When Ge3S5Te [P3m1] is calculated with HSE06 (remark: doubtful: it includes the strain energy of another functional's geometry), the formation energy is -0.11 eV/atom.

We ran PBEsol on CoNi4Cu3 [Cmmm] and found that its calculated band gap is 0.00 eV.

We ran r2SCAN+SOC on Hg7Al [Fm-3m] (at the lattice parameters of Au7Al) (remark: doubtful) and found that its density of states within about 0.2 eV of the Fermi level is 0.252 states/eV per atom.

We ran SevenNet-0 (machine-learned potential) on TlRhCrO6 [P312] and found that its volume is 12.1 Å³/atom.